Computed values

Calculations on a film of trigonal TiS2 (0001) on α-B6O (10-11) with r2SCAN+rVV10 yield a W_sep of 1.55 J/m2, a shortest nearest-neighbor distance across the interface of 1.89 Å and an interfacial dipole of 0.432 eV.